Calculated properties

PBEsol+D3(BJ) run on In6P2As3Sb (Pmm2) (remark: doubtful: it includes the strain energy of another functional's geometry) finished: formation energy = -0.10 eV per atom